When C6Cl4BrNO (P21) is calculated with LDA (remark: doubtful), the directionally averaged hole effective mass (harmonic mean) is 4.834 m0.

When C10H6B2F4N4 (No. 12) is calculated with LDA (remark: doubtful), the directionally averaged hole effective mass (harmonic mean) is 2.142 m0.

When C2H6Zn (No. 14) is calculated with rVV10 (remark: doubtful), the directionally averaged hole effective mass (harmonic mean) is 2.075 m0.

We ran GGA-PBEsol on ScIn2Ga2N5 (scandium indium gallium nitride) (No. 44) and found that its directionally averaged hole effective mass (harmonic mean) is 0.586 m0, its Hill-averaged shear modulus G_H is 60.83 GPa, its Hill Young's modulus E_H is 161.3 GPa, its Poisson's ratio (Voigt–Reuss–Hill average) is 0.326 and its speed of sound (longitudinal, polycrystalline) is 6.294 km s⁻¹.

We ran r²SCAN on Rb2PbSn2Se4 (rubidium lead tin selenide) (No. 12) (remark: doubtful) and found that its directionally averaged hole effective mass (harmonic mean) is 0.582 m0.

We ran GGA-PBEsol on AlInCu2S2Se2 (No. 1) and found that its directionally averaged hole effective mass (harmonic mean) is 0.382 m0.

We ran r²SCAN+D3(BJ) on C14H12O8S4 (No. 2) and found that its directionally averaged hole effective mass (harmonic mean) is 2.168 m0.

When wolframite-type TaScO4 (+2.4% uniaxial strain along [010]) is calculated with GGA-PBEsol (remark: doubtful), the directionally averaged hole effective mass (harmonic mean) is 1.787 m0.

When Pb2CdSnTe4 (lead cadmium tin telluride) (No. 160) is calculated with LDA (remark: doubtful: the gap is so narrow that the bands may be inverted), the directionally averaged hole effective mass (harmonic mean) is 0.290 m0.

We ran LDA on ZnCd2S2Se (No. 44) and found that its directionally averaged hole effective mass (harmonic mean) is 0.222 m0.

We ran r²SCAN+D3(BJ) on C7H8N4O (No. 4) and found that its directionally averaged hole effective mass (harmonic mean) is 2.708 m0, its Hill-averaged shear modulus G_H is 4.71 GPa, its Hill Young's modulus E_H is 12.44 GPa and its Poisson's ratio (Voigt–Reuss–Hill average) is 0.321.

We ran r²SCAN on CdMgSn2Pb2S6 (No. 5) and found that its directionally averaged hole effective mass (harmonic mean) is 0.289 m0.

When SbCl5 (No. 194) (at 0.5 GPa) is calculated with rev-vdW-DF2 (remark: doubtful), the directionally averaged hole effective mass (harmonic mean) is 3.517 m0.

When KLiWO4 (potassium lithium tungsten oxide) (No. 82) is calculated with TASK (remark: doubtful), the directionally averaged hole effective mass (harmonic mean) is 6.136 m0.

We ran r²SCAN on Rb2TlLuCl6 (rubidium thallium lutetium chloride) (No. 123) and found that its directionally averaged hole effective mass (harmonic mean) is 0.260 m0.

We ran GGA-PBEsol on Hg3Mg5S7Se (P3m1) (+2% biaxial strain in the (0001) plane, other dimensions held) and found that its directionally averaged hole effective mass (harmonic mean) is 0.299 m0, its elastic strain energy is 7.499 meV/atom and its mean in-plane stress σ_∥ (positive = tensile) is 2.464 GPa.

When C10F4N4S4 (No. 14) is calculated with HSE06+D3(BJ) (remark: doubtful), the directionally averaged hole effective mass (harmonic mean) is 1.786 m0.

When LaTlTe2 (lanthanum thallium telluride) (No. 166) is calculated with GGA-PBEsol, the directionally averaged hole effective mass (harmonic mean) is 0.252 m0, the Hill-averaged shear modulus G_H is 17.92 GPa, the Hill Young's modulus E_H is 45.43 GPa, the elastic stiffness coefficient c11 is 55.06 GPa and the elastic stiffness coefficient c12 is 16.24 GPa.

When In2Ga4SeS5 (Cm) (+1.8% shear strain between [010] and [100]) is calculated with PBEsol+D3(BJ), the directionally averaged hole effective mass (harmonic mean) is 0.321 m0.

When a two-dimensional (2D) nanosheet of MgCl2 (magnesium chloride) (-0.5% biaxial strain in its plane) is calculated with WC, the directionally averaged hole effective mass (harmonic mean) is 0.925 m0, the elastic strain energy is 0.260 meV/atom and the average in-plane stress (tensile positive) is -0.248 N/m.

We ran HLE16 on Na4BaAs2 (sodium barium arsenide) (No. 166) (+1% biaxial strain in the (10-10) plane) and found that its directionally averaged hole effective mass (harmonic mean) is 0.547 m0.

When C32H30O8S2 (No. 2) is calculated with PBEsol+D3(BJ), the directionally averaged hole effective mass (harmonic mean) is 5.151 m0.

We ran SCAN+rVV10 on C56H62Sn2 (No. 2) and found that its directionally averaged hole effective mass (harmonic mean) is 0.817 m0.

When HfBa2GeO6 (No. 123) is calculated with r²SCAN (remark: doubtful), the directionally averaged hole effective mass (harmonic mean) is 1.225 m0.

We ran r²SCAN+D3(BJ) on CS2 (No. 64) (at 1.5 GPa) (remark: doubtful) and found that its directionally averaged hole effective mass (harmonic mean) is 0.907 m0.

When alpha-B (R-3m) is calculated with r²SCAN, the directionally averaged hole effective mass (harmonic mean) is 0.274 m0. In experiments on B (β-rhombohedral, R-3m), the hole mass is 1.8 m_e.

When AlGaWO6 (P-31c) is calculated with LDA, the directionally averaged hole effective mass (harmonic mean) is 1.001 m0.

We ran r²SCAN+D3(BJ) on MgSc2S4 (R-3m) (+5.4% shear strain between [11-20] and [1-100]) and found that its directionally averaged hole effective mass (harmonic mean) is 1.443 m0, its elastic strain energy is 3.688 meV/atom and its shear stress σ_s is 0.932 GPa.

We ran MS1 on HP3-SiS2 and found that its directionally averaged hole effective mass (harmonic mean) is 1.301 m0.

We ran GAM on ordered Hg0.25Cd0.75S (No. 160) and found that its directionally averaged hole effective mass (harmonic mean) is 0.300 m0.

When Zn2Hg4PbCdTe8 (No. 8) is calculated with r²SCAN, the directionally averaged hole effective mass (harmonic mean) is 0.234 m0.

When Ba3As2S8 (No. 164) (-1.5% biaxial strain in the (0001) plane) is calculated with GGA-PBEsol, the directionally averaged hole effective mass (harmonic mean) is 0.602 m0, the median photon energy of the optical transitions is 5.602 eV, the elastic strain energy is 3.499 meV/atom and the mean in-plane stress σ_∥ (positive = tensile) is -1.430 GPa.